First-principles data

Q: What does r2SCAN give for a Ga atom (with a share of the trapped electrons; neighbours O at 1.81, 1.84, 1.84 and 1.93 Å; nearest metal In at 3.00 Å; 2.29 Å from the defect) at an O vacancy (charge 0; the missing O was bonded to 1 In, 1 Ga and 2 Zn; nearest metals In at 1.6 Å, Zn at 1.8 Å, Ga at 2.3 Å, Zn at 2.8 Å and Ga at 3.4 Å) in amorphous InGaZnO4 (cooled at 270 K/ps) (remark: a learned potential made the glass)?
A: The s-electron gain inside the atomic sphere vs. the same atom with no defect is 0.05.